r²SCAN predicts that In1 Na3 O6 Tl2 in C2/m, monoclinic has a dE_g/dP of 31.2 meV/GPa, a computed band gap volume deformation potential of -2.82 eV, a computed a_V (lowest direct gap) of -3.26 eV and an inverse volume compressibility of 90.4 GPa.
r²SCAN+rVV10 predicts that In1 Se1 Te1 in P2₁/c, monoclinic has a dE_g/dP of -79.6 meV/GPa, a computed band gap volume deformation potential of 1.56 eV, a computed a_V (lowest direct gap) of 1.16 eV and an inverse volume compressibility of 19.6 GPa.
r²SCAN predicts that Cu1 In1 P2 Sr1 in C2/m, monoclinic has a dE_g/dP of -38.2 meV/GPa, a computed band gap volume deformation potential of 1.58 eV and an inverse volume compressibility of 41.4 GPa.
r²SCAN predicts that ordered CuIn₀.₅Al₀.₅SeS in P1, triclinic has a dE_g/dP of 54.3 meV/GPa, a computed band gap volume deformation potential of -3.95 eV, a computed a_V (lowest direct gap) of -3.95 eV and an inverse volume compressibility of 72.7 GPa.
r²SCAN+rVV10 gives TaOF₃ (tantalum oxide trifluoride) in Cmcm, orthorhombic a dE_g/dP of -4.7 meV/GPa, a computed band gap volume deformation potential of 0.20 eV, a computed a_V (lowest direct gap) of 0.20 eV and an inverse volume compressibility of 43.2 GPa.
As measured, Xe (solid, Fm-3m) has a bulk modulus of 3.6 GPa (low-temperature solid). r²SCAN+rVV10 gives hcp xenon a dE_g/dP of 124 meV/GPa, a computed band gap volume deformation potential of -0.52 eV, a computed a_V (lowest direct gap) of -0.52 eV and an inverse volume compressibility of 4.2 GPa.
r²SCAN gives Sc₂S₃ (discandium trisulfide) in R3̄, rhombohedral a dE_g/dP of -21.4 meV/GPa, a computed band gap volume deformation potential of 1.43 eV, a computed a_V (lowest direct gap) of 1.48 eV and an inverse volume compressibility of 66.6 GPa.
r²SCAN+U predicts that Co1 Mg1 O3 in P1̄, triclinic has a dE_g/dP of -3.2 meV/GPa, a computed band gap volume deformation potential of 0.59 eV, a computed a_V (lowest direct gap) of 0.84 eV, a logarithmic derivative of the magnetic moment with respect to volume of 0.87 and an inverse volume compressibility of 183 GPa.
r²SCAN predicts that Cr2 K2 O8 Pb1 in R3̄m, rhombohedral has a dE_g/dP of 5.4 meV/GPa, a computed band gap volume deformation potential of -0.25 eV, a computed a_V (lowest direct gap) of 1.69 eV and an inverse volume compressibility of 45.8 GPa.
r²SCAN gives Ba2(O2)F2 in C2/m a dE_g/dP of 8.5 meV/GPa, a computed band gap volume deformation potential of -0.54 eV, a computed a_V (lowest direct gap) of -0.49 eV and an inverse volume compressibility of 63.3 GPa.
r²SCAN predicts that Ga1 Ge4 S40 V20 in I4̄, tetragonal has a dE_g/dP of 7.8 meV/GPa, a computed band gap volume deformation potential of -0.52 eV, a logarithmic derivative of the magnetic moment with respect to volume of 1.21 and an inverse volume compressibility of 66.4 GPa.
r²SCAN gives Cr1 S3 V1 in R3̄, rhombohedral a dE_g/dP of -11.6 meV/GPa, a computed band gap volume deformation potential of 1.10 eV, a computed a_V (lowest direct gap) of 1.10 eV, a logarithmic derivative of the magnetic moment with respect to volume of 0.56 and an inverse volume compressibility of 94.8 GPa.